Simulation summary

clean TiN (100) facet, reaction MoCl5 → MoCl4* + Cl* at a full inhibitor layer of 2,2,6,6-tetramethyl-3,5-heptanedione (enol) (bound by Hthd → C11H19O2* + ½ H2; 1.7 per nm²), less one molecule per cell,, A = 1.78 nm², P = 10 Pa by transition-state theory on r²SCAN+rVV10 (remark: not checked against measurements; its electronic state is in doubt; the product can fall back, so it assumes a further step that takes 1 s; with estimated vibrations) -> log10 of net reaction events per site per second at 250 °C, disregarding competing reactions -0.8, log10 of net reaction events per site per second at 400 °C, disregarding competing reactions -0.5, log10 of net reaction events per site per second at 550 °C, disregarding competing reactions -0.3
amorphous MoO3, OH coverage 4.1 nm⁻² (native MoOx model), tricarbonyl(trimethylenemethane)ruthenium adsorbed on a full inhibitor layer of butylphosphonic acid (bound by BuPO3H2 + OH* → PC4H10O3* + H2O; 3.4 per nm²), less one molecule per cell,, 1.46 nm² of surface per supercell by transition-state theory on optB88-vdW//r²SCAN+rVV10 (remark: not checked against measurements; a structure isn't fully relaxed; one patch of a glass that a learned potential made; the reference layer relaxed to a lower form; with estimated vibrations) -> Arrhenius activation energy Ea,des for desorption of the intact molecule, T = 250 °C 0.76 eV, log10(k_des/s⁻¹) for molecular desorption at 150 °C 8.4, log10(k_des/s⁻¹) for molecular desorption at 250 °C 10.2, log10(k_des/s⁻¹) for molecular desorption at 350 °C 11.4